## Pt2BrCl in R3m
r2SCAN+rVV10 results
electron effective mass: 0.81 m_0